First-principles data

## triclinic BeCdGeS₃O in P1, no. 1, +1% biaxial strain in the (010) plane
DD-RSH-CAM results
calculated electronic band gap: 3.53 eV

## CdAlPSe in R3m
TASK results
calculated electronic band gap: 2.89 eV

## CsLiTe in P-6m2
MGGAC results
calculated electronic band gap: 3.15 eV

## trigonal ZrVMo in P3m1, no. 156
HSE06 results
calculated electronic band gap: 0.00 eV

## rhombohedral Pb₅Ge₂S₅Se₂ in R3m, no. 160, on the lattice of Pb5Sn2S5Se2
PBEsol results
calculated electronic band gap: 0.36 eV

## tetragonal Ag₃Pt₄Zn in I4/mmm, no. 139
HSE12s results
calculated electronic band gap: 0.00 eV

## tetragonal MgZrCd in P4/nmm, no. 129
HSE06 results
calculated electronic band gap: 0.00 eV

## monoclinic MgCd₂SeTe₂ in Cm, no. 8, at 2 GPa
GW (G0W0 from r2SCAN) results
calculated electronic band gap: 2.35 eV

## monoclinic Ga₃GeCN₃ in Pm, no. 6
HSE06 results
calculated electronic band gap: 3.24 eV

## Mg2Zn2STe2Se in Pm
HSE06 results
calculated electronic band gap: 2.12 eV

## tetragonal La₂PtCuC in P4/mmm, no. 123
N12 results
calculated electronic band gap: 0.00 eV

## tetragonal NaMg₄PAs₂ in P4/mmm, no. 123
evGW0@r2SCAN results
calculated electronic band gap: 1.57 eV

## InSn in P4/mmm, +2% uniaxial strain along [100]
PBEsol results
calculated electronic band gap: 0.00 eV
observed: unstrained InSn (phase not stated): band gap = 0 eV (a metal, no gap)

## Ti3NbIn2 in P4/mmm, at 10 GPa
r2SCAN+SOC results
calculated electronic band gap: 0.00 eV

## tetragonal SnGeO₂ in P4mm, no. 99, -1.5% biaxial strain in the (001) plane
HSE12 results
calculated electronic band gap: 1.46 eV

## cubic FrAsN₂ in Fd-3m, no. 227
HSE06 results
calculated electronic band gap: 1.15 eV